First-principles data

CoSi (F-43m) was studied in GFN1-xTB (tight binding), where its relative energy E_rel (reference: P213 structure) equals 492.7 meV atom⁻¹.